According to DFT (PBEsol), rhombohedral Ni₂Co₂Ru₃ in R3̄m has a net moment of 0.3 μB/atom. At the PET-MAD-S 1.6 (machine-learned potential) level, orthorhombic CdK₂CsF₅ (010) in Immm (9.6 Å slab) shows a surface energy of 0.5 J/m2.